Computed values

Si (Fd-3m), ordered alloy with B on 1 of 16 Si sites, neutral Si15B cell of symmetry F-43m, in shear on (111) along [11-2], other stresses relaxed by r2SCAN → d_min(Si–Si) at peak stress (neighbor pairs of the unstrained lattice) 2.3 angstrom, largest separation of initially neighboring silicon atoms at the highest stress reached 2.55 angstrom, shortest interatomic distance d(Si–B) at the highest stress for pairs that were neighbours before straining 2.05 angstrom, d_max(Si–B) at peak stress over pairs that are neighbors at zero strain 2.15 angstrom